Simulation summary

crystal  symmetry  case  method  remark  E_seg per Ga atom (bulk → relaxed cleavage surface, negative values weaken cohesion) [eV]  relative change in relaxed work of separation with respect to the pure crystal [%]
Mo  Im-3m  cleavage through a sheet of Ga on Mo sites in the (100) plane, 2.52 Ga per nm² or 1 per 4 primitive cells of the plane, neutral cell, cut between atomic planes 1.58 Å apart  RPBE on rescaled r2SCAN geometries  the same calculation in r2SCAN missed its lab check; may be of another magnetic state  -1.77  -11.8